When Pd on Bi's site in BiAsTe3 (space group P21/m) is calculated with r²SCAN+rVV10, against HSE06's band edges, the donor CTL below the CB minimum is 0.48 eV, the acceptor charge transition level referenced to the VBM is 0.40 eV and the deepest defect level measured from the nearest band edge is 0.40 eV.
When Mn5Fe3 (space group Cmmm) is calculated with DFT (r2SCAN), the total magnetic moment per atom is 1.10 μ_B/atom.